Computed values

compound, case, functional, remark, result
silicon-rich hydrogenated amorphous silicon nitride (SiN:H) with 13% H (modelled as Si52N56H16), "reaction Si-N + HBr → Si-Br + H-N of one molecule with one Si-N bond, at one 1.82 Å bond picked as typical, with the attacked Si bonded to 3 N and 1 Si, and the leaving N to 3 Si at angles of 104° and 113° to the bond", r²SCAN+rVV10, this method missed its lab check on reaction energies; the glass is a bond-switching model; the molecule falls apart with no barrier; the attacked bond doesn't fully break, "free energy of reaction (each gas at 1 bar, 25 °C) 0.68 eV; free energy of reaction (each gas at 1 bar, 400 °C) 1.30 eV; free energy of reaction (each gas at 1 bar, 900 °C) 2.09 eV"
non-crystalline Hf2Si2O5N2, "reaction Hf-O + HCl → Hf-Cl + H-O of one molecule with one Hf-O bond, one bond chosen for product stability, 1.96 Å long, coordination 6 O at the attacked Hf and 2 Hf at the leaving O, angle at that O 147°", r²SCAN+rVV10, this method missed its lab check on reaction energies; a learned potential made the glass; other bonds change too; the search is unsure in glasses with a metal; the molecule splits at another bond first; the attacked bond doesn't fully break, "free energy of reaction (each gas at 1 bar, 25 °C) -1.34 eV; free energy of reaction (each gas at 1 bar, 400 °C) -0.73 eV; free energy of reaction (each gas at 1 bar, 900 °C) 0.05 eV"
non-crystalline Nb2O5, "reaction Nb-O + HF → Nb-F + H-O of one molecule with one Nb-O bond, for cleavage of one 1.79 Å bond selected for a low transition-state energy, where the attacked Nb has 6 O neighbors and the departing O has 2 Nb neighbors, with an Nb–O–Nb angle of 144°", r²SCAN+rVV10, this method missed its lab check on reaction energies; a learned potential made the glass; other bonds change too; the search is unsure in glasses with a metal; the molecule falls apart with no barrier; the attacked bond doesn't fully break, "free energy of reaction (each gas at 1 bar, 25 °C) -0.50 eV; free energy of reaction (each gas at 1 bar, 400 °C) 0.04 eV; free energy of reaction (each gas at 1 bar, 900 °C) 0.74 eV"
"amorphous Si46N32C26H28 (SiCN:H, [H] = 21 at.%)", "reaction Si-H + H2 → Si-H + H2 of one molecule with one Si-H bond, at a representative 1.49 Å Si–H bond, with the attacked Si coordinated by 1 H, 2 N and 1 C, and the leaving H by 1 Si", r²SCAN+rVV10, "this method missed its lab check on reaction energies; the glass is a bond-switching model; this glass's gap and easiest reactions may be those of defects; an exchange, so it measures only a rearrangement of the glass", "free energy of reaction (each gas at 1 bar, with the by-product removed to the gas, 25 °C) 0.00 eV; free energy of reaction (each gas at 1 bar, with the by-product removed to the gas, 400 °C) 0.00 eV; free energy of reaction (each gas at 1 bar, with the by-product removed to the gas, 900 °C) 0.00 eV"
non-crystalline HfSiO4, "reaction Hf-O + HBr → Hf-Br + H-O of one molecule with one Hf-O bond, one bond chosen for product stability, 1.95 Å long, coordination 6 O at the attacked Hf and 2 Hf at the leaving O, angle at that O 107°", r²SCAN+rVV10, this method missed its lab check on reaction energies; a learned potential made the glass; other bonds change too; the search is unsure in glasses with a metal; the molecule splits at another bond first; the attacked bond doesn't fully break, "free energy of reaction (each gas at 1 bar, 25 °C) -0.80 eV; free energy of reaction (each gas at 1 bar, 400 °C) -0.25 eV; free energy of reaction (each gas at 1 bar, 900 °C) 0.46 eV"
amorphous AlN, "reaction Al-N + H2S → Al-SH + H-N of one molecule with one Al-N bond, at one 1.97 Å bond picked as typical, with the attacked Al bonded to 4 N, and the leaving N to 4 Al at angles of 89°, 107° and 112° to the bond", r²SCAN+rVV10, this method missed its lab check on reaction energies; a learned potential made the glass; other bonds change too; the search is unsure in glasses with a metal; the molecule falls apart with no barrier, "free energy of reaction (each gas at 1 bar, 25 °C) 5.15 eV; free energy of reaction (each gas at 1 bar, 400 °C) 5.86 eV; free energy of reaction (each gas at 1 bar, 900 °C) 6.78 eV"
non-crystalline Si2N2O, "reaction Si-N + HCl → Si-Cl + H-N of one molecule with one Si-N bond, at a typical 1.72 Å bond making Si–N–Si angles of 118° and 128°, target Si bonded to 4 N, leaving N to 3 Si", r²SCAN+rVV10, this method missed its lab check on reaction energies; a learned potential made the glass; other bonds change too; the molecule splits at another bond first; the attacked bond doesn't fully break, "free energy of reaction (each gas at 1 bar, 25 °C) 1.99 eV; free energy of reaction (each gas at 1 bar, 400 °C) 2.60 eV; free energy of reaction (each gas at 1 bar, 900 °C) 3.41 eV"
non-crystalline La2Hf2O7, "reaction La-O + NH3 → La-NH2 + H-O of one molecule with one La-O bond, attack at La in 8-fold O coordination, breaking a typical 2.55 Å bond to O, which has 1 Hf and 3 La nearest neighbors and bond angles of 101°, 111° and 115° with that bond", r²SCAN+rVV10, this method missed its lab check on reaction energies; a learned potential made the glass; other bonds change too; the search is unsure in glasses with a metal; the attacked bond doesn't fully break; includes a lasting rearrangement of the glass, "free energy of reaction (each gas at 1 bar, 25 °C) 1.72 eV; free energy of reaction (each gas at 1 bar, 400 °C) 2.30 eV; free energy of reaction (each gas at 1 bar, 900 °C) 3.03 eV"
non-crystalline ZrO2, "reaction Zr-O + HBr → Zr-Br + H-O of one molecule with one Zr-O bond, at a typical 2.05 Å bond making Zr–O–Zr angles of 98° and 140°, target Zr bonded to 7 O, leaving O to 3 Zr", r²SCAN+rVV10, this method missed its lab check on reaction energies; a learned potential made the glass; other bonds change too; the search is unsure in glasses with a metal; the molecule falls apart with no barrier; the attacked bond doesn't fully break; includes a lasting rearrangement of the glass, "free energy of reaction (each gas at 1 bar, 25 °C) 2.70 eV; free energy of reaction (each gas at 1 bar, 400 °C) 3.34 eV; free energy of reaction (each gas at 1 bar, 900 °C) 4.16 eV"
non-crystalline MgAl2O4, "reaction Al-O + HF → Al-F + H-O of one molecule with one Al-O bond, Al–O scission at a site chosen as representative, 1.77 Å bond, target Al bound to 4 O, leaving-group O shared by 1 Al and 3 Mg at 104°, 115° and 128° to the cleaved bond", r²SCAN+rVV10, this method missed its lab check on reaction energies; a learned potential made the glass; other bonds change too; the search is unsure in glasses with a metal; the molecule falls apart with no barrier; the attacked bond doesn't fully break, "free energy of reaction (each gas at 1 bar, 25 °C) 0.05 eV; free energy of reaction (each gas at 1 bar, 400 °C) 0.64 eV; free energy of reaction (each gas at 1 bar, 900 °C) 1.40 eV"
non-crystalline Ta3N5, "reaction Ta-N + H2S → Ta-SH + H-N of one molecule with one Ta-N bond, for one 2.06 Å Ta–N bond chosen for its low-energy transition state, attacked Ta coordinated by 6 N, leaving N by 3 Ta, Ta–N–Ta angles 100° and 144° to that bond", r²SCAN+rVV10, this method missed its lab check on reaction energies; a learned potential made the glass; other bonds change too; the search is unsure in glasses with a metal; the molecule falls apart with no barrier; includes a lasting rearrangement of the glass; the search may have missed a lower form, "free energy of reaction (each gas at 1 bar, 25 °C) 1.20 eV; free energy of reaction (each gas at 1 bar, 400 °C) 1.87 eV; free energy of reaction (each gas at 1 bar, 900 °C) 2.71 eV"
densified SiO2 glass, "reaction Si-O + H2 → Si-H + H-O of one molecule with one Si-O bond, for cleavage of one 1.65 Å bond selected for a low transition-state energy, where the attacked Si has 4 O neighbors and the departing O has 2 Si neighbors, with an Si–O–Si angle of 123°", r²SCAN+rVV10, this method missed its lab check on reaction energies; the glass is a bond-switching model, "free energy of reaction (each gas at 1 bar, 25 °C) 0.83 eV; free energy of reaction (each gas at 1 bar, 400 °C) 1.28 eV; free energy of reaction (each gas at 1 bar, 900 °C) 1.89 eV"
amorphous GeO2, "reaction Ge-O + HBr → Ge-Br + H-O of one molecule with one Ge-O bond, at one 1.76 Å bond picked as typical, with the attacked Ge bonded to 4 O, and the leaving O to 2 Ge at an angle of 116° to the bond", r²SCAN+rVV10, this method missed its lab check on reaction energies; a learned potential made the glass; the attacked bond doesn't fully break, "free energy of reaction (each gas at 1 bar, 25 °C) 1.01 eV; free energy of reaction (each gas at 1 bar, 400 °C) 1.59 eV; free energy of reaction (each gas at 1 bar, 900 °C) 2.33 eV"
amorphous ZrSiO4, "reaction Si-O + H2 → Si-H + H-O of one molecule with one Si-O bond, at one 1.67 Å bond picked as typical, with the attacked Si bonded to 4 O, and the leaving O to 1 Si and 2 Zr at angles of 126° and 129° to the bond", r²SCAN+rVV10, this method missed its lab check on reaction energies; a learned potential made the glass; the search is unsure in glasses with a metal, "free energy of reaction (each gas at 1 bar, 25 °C) 2.56 eV; free energy of reaction (each gas at 1 bar, 400 °C) 3.06 eV; free energy of reaction (each gas at 1 bar, 900 °C) 3.74 eV"
non-crystalline silicon oxycarbide containing 9 atom % C but no H (simulation cell Si42C10O64), "reaction Si-O + HBr → Si-Br + H-O of one molecule with one Si-O bond, attack on Si bonded to 3 O and 1 C, cleaving one typical 1.66 Å bond to O that bridges 2 Si at 129°", r²SCAN+rVV10, this method missed its lab check on reaction energies; the glass is a bond-switching model; the attacked bond doesn't fully break, "free energy of reaction (each gas at 1 bar, 25 °C) 2.19 eV; free energy of reaction (each gas at 1 bar, 400 °C) 2.79 eV; free energy of reaction (each gas at 1 bar, 900 °C) 3.57 eV"
non-crystalline Si4O5N2, "reaction Si-O + HCl → Si-Cl + H-O of one molecule with one Si-O bond, attack on Si bonded to 2 O and 2 N, cleaving one typical 1.61 Å bond to O that bridges 2 Si at 167°", r²SCAN+rVV10, this method missed its lab check on reaction energies; a learned potential made the glass, "free energy of reaction (each gas at 1 bar, 25 °C) 1.73 eV; free energy of reaction (each gas at 1 bar, 400 °C) 2.32 eV; free energy of reaction (each gas at 1 bar, 900 °C) 3.08 eV"
amorphous SiC:H with a hydrogen content of 42 at.% (simulation cell Si40C44H60), "reaction Si-CH3 + HBr → Si-Br + CH4 of one molecule with one Si-CH3 bond, single bond site chosen for a low-lying transition state (Si–C, 1.87 Å), Si attacked with 1 H and 3 C bonded, C leaving with 3 H and 1 Si bonded at 107°, 112° and 114° to the bond", r²SCAN+rVV10, this method missed its lab check on reaction energies; the glass is a bond-switching model, "free energy of reaction (each gas at 1 bar, with the by-product removed to the gas, 25 °C) -1.13 eV; free energy of reaction (each gas at 1 bar, with the by-product removed to the gas, 400 °C) -1.09 eV; free energy of reaction (each gas at 1 bar, with the by-product removed to the gas, 900 °C) -1.01 eV"
amorphous GeSe, "reaction Ge-Se + NH3 → Ge-NH2 + H-Se of one molecule with one Ge-Se bond, at one 2.5 Å bond picked for a low transition state, with the attacked Ge bonded to 2 Se, and the leaving Se to 2 Ge at an angle of 93° to the bond", r²SCAN+rVV10, this method missed its lab check on reaction energies; a learned potential made the glass; the attacked bond doesn't fully break, "free energy of reaction (each gas at 1 bar, 25 °C) 1.46 eV; free energy of reaction (each gas at 1 bar, 400 °C) 2.01 eV; free energy of reaction (each gas at 1 bar, 900 °C) 2.68 eV"
organosilicate glass (SiCOH) with 25% of its bridges as Si-CH2-Si (Si32C16O48H32 model), "reaction Si-C + HBr → Si-Br + H-C of one molecule with one Si-C bond, scissile bond of 1.87 Å chosen to give a low-energy product, attacked Si center bearing 2 O and 2 C, departing C bearing 2 H and 2 Si, angled 103°, 114° and 116° from that bond", r²SCAN+rVV10, this method missed its lab check on reaction energies; the glass is a bond-switching model, "free energy of reaction (each gas at 1 bar, 25 °C) -0.54 eV; free energy of reaction (each gas at 1 bar, 400 °C) 0.02 eV; free energy of reaction (each gas at 1 bar, 900 °C) 0.73 eV"
amorphous SiO_x (x = 1.75) in a supercell of composition Si40O70, "reaction Si-Si + NH3 → Si-NH2 + H-Si of one molecule with one Si-Si bond, one bond of length 2.3 Å picked for a low product, attacked Si linked to 3 O and 1 Si, leaving Si linked to 3 O and 1 Si making 110°, 110° and 111° with the bond", r²SCAN+rVV10, this method missed its lab check on reaction energies; the glass is a bond-switching model, "free energy of reaction (each gas at 1 bar, 25 °C) -0.41 eV; free energy of reaction (each gas at 1 bar, 400 °C) 0.20 eV; free energy of reaction (each gas at 1 bar, 900 °C) 0.97 eV"